Formula	Case	Functional	Remark	Result
amorphous Al2O3 with 7.2 OH per 100 Å² of surface	reaction O-H* + MoCl5 → O-MoCl4* + HCl at a full inhibitor layer of hexafluoroacetylacetone (enol) (bound by Hhfac + OH* → C5HO2F6* + H2O; 2.7 per nm²), 1.11 nm² supercell, gas pressure 10 Pa	transition-state theory on rev-vdW-DF2//r2SCAN+rVV10	not checked against measurements; one patch of a glass that a learned potential made; the slab has a lower form; with estimated vibrations	base-10 logarithm of the per-site net rate in s⁻¹ at 250 °C, assuming no competing reactions -23.6; base-10 logarithm of the per-site net rate in s⁻¹ at 400 °C, assuming no competing reactions -18.9; base-10 logarithm of the per-site net rate in s⁻¹ at 550 °C, assuming no competing reactions -15.9
clean (110) facet of W	reaction Ta(NMe2)5 → Ta(NMe2)4* + NMe2* (Ta(NMe2)5 = pentakis(dimethylamido)tantalum) at a full inhibitor layer of acetic acid (bound by AcOH → C2H3O2* + ½ H2; 7.4 per nm²), 1.48 nm² supercell, gas pressure 10 Pa	transition-state theory on r2SCAN+rVV10	not checked against measurements; a surface atom is drawn up, over an unknown barrier; from a constrained structure, not a true saddle; the final products' energy is unknown; the inhibitors move aside, over an unknown barrier; with estimated vibrations	base-10 logarithm of the per-site net rate in s⁻¹ at 150 °C, assuming no competing reactions -88.8; base-10 logarithm of the per-site net rate in s⁻¹ at 250 °C, assuming no competing reactions -73.0; base-10 logarithm of the per-site net rate in s⁻¹ at 350 °C, assuming no competing reactions -62.3
amorphous Ta2O5 with 4.7 OH per 100 Å² of surface	reaction MoCl5 → MoCl4* + Cl* at a full inhibitor layer of butylphosphonic acid (bound by BuPO3H2 + OH* → PC4H10O3* + H2O; 4.7 per nm²), 1.27 nm² supercell, gas pressure 10 Pa	transition-state theory on HSE06-D3(BJ)//r2SCAN+rVV10	not checked against measurements; from a constrained structure, not a true saddle; one patch of a glass that a learned potential made; the final products' energy is unknown; the slab has a lower form; with estimated vibrations	base-10 logarithm of the per-site net rate in s⁻¹ at 250 °C, assuming no competing reactions -45.1; base-10 logarithm of the per-site net rate in s⁻¹ at 400 °C, assuming no competing reactions -35.1; base-10 logarithm of the per-site net rate in s⁻¹ at 550 °C, assuming no competing reactions -28.6
clean (100) surface of TiN	reaction [C4H10O3P]* + Mo(PhEt)2 → [C4H10O3P]Mo(PhEt)* + PhEt (Mo(PhEt)2 = bis(ethylbenzene)molybdenum) at a full inhibitor layer of butylphosphonic acid (bound by BuPO3H2 → PC4H10O3* + ½ H2; 5.6 per nm²), less one molecule per cell,, 1.78 nm² supercell, gas pressure 10 Pa	transition-state theory on r2SCAN+rVV10	not checked against measurements; from a constrained structure, not a true saddle; its electronic state is in doubt; the final products' energy is unknown; with estimated vibrations	base-10 logarithm of the per-site net rate in s⁻¹ at 150 °C, assuming no competing reactions -59.8; base-10 logarithm of the per-site net rate in s⁻¹ at 250 °C, assuming no competing reactions -48.7; base-10 logarithm of the per-site net rate in s⁻¹ at 350 °C, assuming no competing reactions -41.2
amorphous SiO2 with 4.1 OH per 100 Å² of surface	reaction O-H* + Ru(tmm)(CO)3 → O-Ru(CO)3(tmm·H)* (Ru(tmm)(CO)3 = tricarbonyl(trimethylenemethane)ruthenium) at a full inhibitor layer of methanesulfonic acid (bound by MeSO3H + OH* → CH3SO3* + H2O; 3.4 per nm²), less one molecule per cell,, 1.45 nm² supercell, gas pressure 10 Pa	transition-state theory on r2SCAN+rVV10	not checked against measurements; from a constrained structure, not a true saddle; one patch of a glass that a learned potential made; the product can fall back, so it assumes a further step that takes 1 s; the slab has a lower form; with estimated vibrations	base-10 logarithm of the per-site net rate in s⁻¹ at 150 °C, assuming no competing reactions -13.9; base-10 logarithm of the per-site net rate in s⁻¹ at 250 °C, assuming no competing reactions -14.0; base-10 logarithm of the per-site net rate in s⁻¹ at 350 °C, assuming no competing reactions -14.0
Si(110), with one H on each top Si atom	reaction Si-H* + AsH3 → Si-AsH2* + H2, 1.25 nm² cell, gas at 10 Pa	transition-state theory on r2SCAN+rVV10	this method missed its lab check on sticking probabilities	base-10 logarithm of the per-site net rate in s⁻¹ at 150 °C, assuming no competing reactions -21.0; base-10 logarithm of the per-site net rate in s⁻¹ at 250 °C, assuming no competing reactions -16.7; base-10 logarithm of the per-site net rate in s⁻¹ at 350 °C, assuming no competing reactions -13.7; base-10 logarithm of the per-site net rate in s⁻¹ at 450 °C, assuming no competing reactions -11.5
hydroxylated monoclinic ZrO2(-111), with 4.5 bridging OH per nm², carrying the product of O-H* + MoO2Cl2 → O-MoO2Cl* + HCl	reaction MoO2Cl* + H2 → (MoO2Cl·H2)* (with its H-H bond parted), 1.33 nm² supercell, gas pressure 10 Pa	transition-state theory on ωB97M-V//r2SCAN+rVV10	not checked against measurements; a structure isn't fully relaxed; the precursor's own reaction is doubtful; the product can fall back, so it assumes a further step that takes 1 s; with estimated vibrations	base-10 logarithm of the per-site net rate in s⁻¹ at 150 °C, assuming no competing reactions -18.8; base-10 logarithm of the per-site net rate in s⁻¹ at 250 °C, assuming no competing reactions -14.7; base-10 logarithm of the per-site net rate in s⁻¹ at 350 °C, assuming no competing reactions -11.9; base-10 logarithm of the per-site net rate in s⁻¹ at 450 °C, assuming no competing reactions -9.9
amorphous TiO2 with 4.1 OH per 100 Å² of surface	reaction O-H* + MoCl5 → O-MoCl4* + HCl at a full inhibitor layer of acetylacetone (enol) (bound by Hacac + OH* → C5H7O2* + H2O; 2.0 per nm²), 1.46 nm² supercell, gas pressure 10 Pa	transition-state theory on rev-vdW-DF2//r2SCAN+rVV10	not checked against measurements; one patch of a glass that a learned potential made; with estimated vibrations	base-10 logarithm of the per-site net rate in s⁻¹ at 250 °C, assuming no competing reactions 2.6; base-10 logarithm of the per-site net rate in s⁻¹ at 400 °C, assuming no competing reactions 1.8; base-10 logarithm of the per-site net rate in s⁻¹ at 550 °C, assuming no competing reactions 1.4
bare NiAl(110)	reaction [C6H6N]* + HfCl4 → Cl* + [C6H6N]HfCl3 at a full inhibitor layer of aniline (bound by aniline → C6H6N* + ½ H2; 4.3 per nm²), 0.92 nm² cell, gas at 10 Pa	transition-state theory on r2SCAN+rVV10	not checked against measurements; a lower path may exist; from a constrained structure, not a true saddle; with estimated vibrations	base-10 logarithm of the per-site net rate in s⁻¹ at 150 °C, assuming no competing reactions -18.9; base-10 logarithm of the per-site net rate in s⁻¹ at 250 °C, assuming no competing reactions -15.3; base-10 logarithm of the per-site net rate in s⁻¹ at 350 °C, assuming no competing reactions -12.9
amorphous HfO2 with 6.7 OH per 100 Å² of surface	reaction [C2H3O2]* + HfCp2Cl2 → Cl* + [C2H3O2]Hf(C5H5)2Cl* (HfCp2Cl2 = dichlorobis(cyclopentadienyl)hafnium) at a full inhibitor layer of acetic acid (bound by AcOH + OH* → C2H3O2* + H2O; 6.7 per nm²), less one molecule per cell,, 1.19 nm² supercell, gas pressure 10 Pa	transition-state theory on HSE06-D3(BJ)//r2SCAN+rVV10	not checked against measurements; an unconfirmed saddle; one patch of a glass that a learned potential made; the product can fall back, so it assumes a further step that takes 1 s; with estimated vibrations	base-10 logarithm of the per-site net rate in s⁻¹ at 150 °C, assuming no competing reactions -16.7; base-10 logarithm of the per-site net rate in s⁻¹ at 250 °C, assuming no competing reactions -16.1; base-10 logarithm of the per-site net rate in s⁻¹ at 350 °C, assuming no competing reactions -15.7
a-Si3N4 with 4.3 NH2/nm² and 4.3 NH/nm²	reaction Mo(CO)6 → MoC6O6(NH2)* (in which the surface's Si-N bond parts, with what it took from the surface in brackets) at a full inhibitor layer of 1,2,4-triazole (bound by triazole + NH2* → C2H2N3* + NH3; 3.4 per nm²), less one molecule per cell,, 1.16 nm² supercell, gas pressure 10 Pa	transition-state theory on HSE06-D3(BJ)//r2SCAN+rVV10	not checked against measurements; its edge-sharing tetrahedra may be unusually reactive; one patch of a glass that a learned potential made; the slab has a lower form; with estimated vibrations	base-10 logarithm of the per-site net rate in s⁻¹ at 150 °C, assuming no competing reactions -17.2; base-10 logarithm of the per-site net rate in s⁻¹ at 250 °C, assuming no competing reactions -14.0; base-10 logarithm of the per-site net rate in s⁻¹ at 350 °C, assuming no competing reactions -11.8
amorphous WO3 with 4.1 OH per nm² (a model of tungsten's native oxide)	reaction OH* + H2 → H* + H2O, 1.46 nm² cell, gas at 10 Pa	transition-state theory on rev-vdW-DF2//r2SCAN+rVV10	r2SCAN+rVV10 missed its lab check on barriers; an upper limit; from a constrained structure, not a true saddle; one patch of a glass that a learned potential made; with estimated vibrations	base-10 logarithm of the per-site net rate in s⁻¹ at 150 °C, assuming no competing reactions -15.1; base-10 logarithm of the per-site net rate in s⁻¹ at 250 °C, assuming no competing reactions -11.4; base-10 logarithm of the per-site net rate in s⁻¹ at 350 °C, assuming no competing reactions -9.0; base-10 logarithm of the per-site net rate in s⁻¹ at 450 °C, assuming no competing reactions -7.1
amorphous InGaZnO4 with 6.9 OH per 100 Å² of surface	reaction [C4H9S]* + MoO2Cl2 → Cl* + [C4H9S]MoO2Cl at a full inhibitor layer of butanethiol (bound by BuSH + OH* → C4H9S* + H2O; 5.2 per nm²), 1.16 nm² supercell, gas pressure 10 Pa	transition-state theory on r2SCAN+rVV10	not checked against measurements; from a constrained structure, not a true saddle; one patch of a glass that a learned potential made; the slab has a lower form; the top may be a constrained point on the way into the layer; with estimated vibrations	base-10 logarithm of the per-site net rate in s⁻¹ at 250 °C, assuming no competing reactions -0.4; base-10 logarithm of the per-site net rate in s⁻¹ at 400 °C, assuming no competing reactions -0.4; base-10 logarithm of the per-site net rate in s⁻¹ at 550 °C, assuming no competing reactions -0.3
bare Ru(0001)	reaction [C2H5S]* + HfCp(NMe2)3 → NMe2* + [C2H5S]Hf(C5H5)(NMe2)2 (HfCp(NMe2)3 = (cyclopentadienyl)tris(dimethylamido)hafnium) at a full inhibitor layer of ethanethiol (bound by EtSH → C2H5S* + ½ H2; 6.3 per nm²), less one molecule per cell,, 1.57 nm² cell, gas at 10 Pa	transition-state theory on rev-vdW-DF2//r2SCAN+rVV10	not checked against measurements; from a constrained structure, not a true saddle; the final products' energy is unknown; with estimated vibrations	base-10 logarithm of the per-site net rate in s⁻¹ at 150 °C, assuming no competing reactions -53.9; base-10 logarithm of the per-site net rate in s⁻¹ at 250 °C, assuming no competing reactions -45.0; base-10 logarithm of the per-site net rate in s⁻¹ at 350 °C, assuming no competing reactions -38.8
clean (110) facet of Mo	reaction C6H5* + H2 → C6H6 + H* at a full inhibitor layer of benzenethiol (bound by PhSH → C6H5* + S* + ½ H2; 2.0 per nm²), 1.54 nm² supercell, gas pressure 10 Pa	transition-state theory on rev-vdW-DF2//r2SCAN+rVV10	r2SCAN+rVV10 missed its lab check on layers' densities and losses; a lower path may exist; the loss may only thin the layer; the saddle may be that of another motion	base-10 logarithm of the per-site net rate in s⁻¹ at 150 °C, assuming no competing reactions -8.7; base-10 logarithm of the per-site net rate in s⁻¹ at 250 °C, assuming no competing reactions -3.7; base-10 logarithm of the per-site net rate in s⁻¹ at 350 °C, assuming no competing reactions -0.3; base-10 logarithm of the per-site net rate in s⁻¹ at 450 °C, assuming no competing reactions 1.3
pristine C54-TiSi2(001)	reaction HfCl4 → HfCl3* + Cl* at a full inhibitor layer of 3-hexyne (bound by hexyne → C6H9* + H*; 2.6 per nm²), 1.57 nm² supercell, gas pressure 10 Pa	transition-state theory on optB88-vdW//r2SCAN+rVV10	not checked against measurements; an unconfirmed saddle; other bonds change too; the product can fall back, so it assumes a further step that takes 1 s; the slab has a lower form; with estimated vibrations	base-10 logarithm of the per-site net rate in s⁻¹ at 150 °C, assuming no competing reactions -22.7; base-10 logarithm of the per-site net rate in s⁻¹ at 250 °C, assuming no competing reactions -21.0; base-10 logarithm of the per-site net rate in s⁻¹ at 350 °C, assuming no competing reactions -19.8
amorphous Si2N2O slab bearing NH2 (1.7 nm⁻²), OH (3.4 nm⁻²) and NH (3.4 nm⁻²)	reaction N-H* + SiH3Me → N-SiH2Me* + H2 (SiH3Me = methylsilane), 1.18 nm² supercell, gas pressure 10 Pa	transition-state theory on optB88-vdW//r2SCAN+rVV10	r2SCAN+rVV10 missed its lab check on sticking probabilities; its edge-sharing tetrahedra may be unusually reactive; one patch of a glass that a learned potential made; the slab has a lower form; with estimated vibrations	base-10 logarithm of the per-site net rate in s⁻¹ at 150 °C, assuming no competing reactions -12.5; base-10 logarithm of the per-site net rate in s⁻¹ at 250 °C, assuming no competing reactions -10.1; base-10 logarithm of the per-site net rate in s⁻¹ at 350 °C, assuming no competing reactions -8.4; base-10 logarithm of the per-site net rate in s⁻¹ at 450 °C, assuming no competing reactions -7.2
bare Co(0001)	reaction MoO2Cl2 → MoO2Cl* + Cl* at a full inhibitor layer of aniline (bound by aniline → C6H6N* + ½ H2; 2.0 per nm²), 1.47 nm² cell, gas at 10 Pa	transition-state theory on optB88-vdW//r2SCAN+rVV10	not checked against measurements; a higher saddle may lie on the way; from a constrained structure, not a true saddle; the inhibitors move aside, over an unknown barrier; the product can fall back, so it assumes a further step that takes 1 s; with estimated vibrations	base-10 logarithm of the per-site net rate in s⁻¹ at 250 °C, assuming no competing reactions 4.2; base-10 logarithm of the per-site net rate in s⁻¹ at 400 °C, assuming no competing reactions 4.2; base-10 logarithm of the per-site net rate in s⁻¹ at 550 °C, assuming no competing reactions 3.3
AlN(0001) with every outermost Al atom capped, 75% by NH2 and 25% by NH3	reaction Hacac → C5H7O2* + H* (Hacac = acetylacetone (enol)), 1.00 nm² supercell, gas pressure 10 Pa	transition-state theory on rev-vdW-DF2//r2SCAN+rVV10	this method missed its lab check on sticking probabilities; from a constrained structure, not a true saddle; the polar slab has an unscreened field; the product can fall back, so it assumes a further step that takes 1 s; with estimated vibrations	base-10 logarithm of the per-site net rate in s⁻¹ at 150 °C, assuming no competing reactions -8.3; base-10 logarithm of the per-site net rate in s⁻¹ at 250 °C, assuming no competing reactions -9.2; base-10 logarithm of the per-site net rate in s⁻¹ at 350 °C, assuming no competing reactions -9.8; base-10 logarithm of the per-site net rate in s⁻¹ at 450 °C, assuming no competing reactions -10.2